crystal  space group  system  functional  remark  result
rhombohedral Ba4CaSe5  #166  +1.12% [0001]/[1-100] shear strain  PBEsol  without LO-TO splitting  highest-frequency Γ mode without LO–TO splitting 213 cm⁻¹
tetragonal Cu2InGaSe4  #121  -  SevenNet-l3i5 (machine-learned potential)  -  heat of formation -0.46 eV/atom
rhombohedral InAl6Sb7  #160  -  HSE03  -  calculated energy gap 1.29 eV
tetragonal LaMo2B2N  #139  -  LAK  -  density of states within about 0.2 eV of the Fermi energy 0.321 states/eV per atom